First-principles data

Task: estimate the PBEsol result for the band of the C-C stretch of CH bonded to two C and Hf (the higher in wavenumber of 2 such; 2 modes per cell) at the reacting site before the step O-Hf(C5H5)(OH)2* + H2O → O-Hf(OH)3* + CpH (earlier: HfCp(NMe2)3 binds at O-H and loses NMe2 as HNMe2, then H2O replaces the grafted group's NMe2 with OH, releasing HNMe2 (twice)) on α-cristobalite SiO2(101) surface with 4.9 single silanol groups per nm² (lateral cell size 1.6 nm²).
Answer: mean length of the stretching bonds 1.420 Å